Calculated properties

According to GGA-PBEsol, ScZr (space group P4/mmm) has a ρ of 5.03 g cm⁻³ and a DOS at EF of 1.37 per eV per atom.

At the r²SCAN level, Li2IBr (space group P4mm) shows a high-frequency dielectric constant ε∞ of 3.07.

At the r2SCAN+rVV10 level, TiPtSb (space group F-43m, No. 216) shows a largest atomic magnetic moment of 0.85 μ_B, a magnetisation μ0M of 0.19 T, an abs(P(EF)) of 98 % and a ferromagnetic stabilization energy relative to the lowest competing magnetic order of 43 meV per magnetic atom.

At the r²SCAN level, Co3ZnN (space group Pm-3m, No. 221) shows a √⟨v_F²⟩ of 3.18 10⁵ m/s and a majority-minus-minority spin difference in the squared Drude plasma frequency Δ(ω_p²) of 4.2 eV².

At the r²SCAN level, NaCa2Cu3Sb3 (space group P6322, No. 182) shows a ρ of 5.15 g cm⁻³, an energy relative to competing phases of 17 meV per atom, an E_coh of 3.34 eV per atom and a DOS at EF of 0.19 per eV per atom.

At the Boltzmann equation in r2SCAN level, Ca2Sn3O8 (space group C2/m, No. 12) shows a relative coherence contribution to the lattice thermal conductivity at 300 K (BTE, r2SCAN) of 3 %, a r²SCAN-calculated mean κph at 300 K of 10.47 W m-1 K-1, a ratio of maximum to minimum directional lattice thermal conductivity at 300 K from the Boltzmann transport equation with the r2SCAN functional of 1.75, a minimum over directions of the lattice thermal conductivity κl at 300 K from r2SCAN Boltzmann transport of 7.28 W m-1 K-1 and a mean ratio of phonon line width to phonon frequency at 300 K (DFT-BTE, r2SCAN) of 1.3 %.

At the r2SCAN+rVV10 level, WSBr4 (space group I4, No. 79) shows a calculated Eg of 1.49 eV.

According to HSE06, rhombohedral perovskite LaGaO3 has a ΔHf of -2.79 eV per atom.

At the r2SCAN+D4 level, ScOI (space group R-3m, No. 166) shows a ΔHf of -2.74 eV per atom.

At the GGA-PBEsol level, LiRhIn2 (space group Fm-3m, No. 225) shows an ω_log of 11.7 meV and a λep⟨(ħω)²⟩ of 93 meV².

According to an optimally tuned hybrid (PBE-based, with a spin-orbit correction), CaLa2GeCl4 (space group P-3m1) has a calculated band gap indirectness (E_dir − Eg) from the optimally tuned hybrid of 0.13 eV.

According to r²SCAN, Ni3InSnS2 (space group R-3m, No. 166) (remark: the magnetic order is undecided) has a magnetic moment of 0.04 μB/atom.